Simulation summary

1. vanadium diboride (R-3m), +1.6% [0001] uniaxial strain, lateral dimensions fixed: DFT-r2SCAN (remark: without LO-TO splitting) ω_max(Γ) 985 cm-1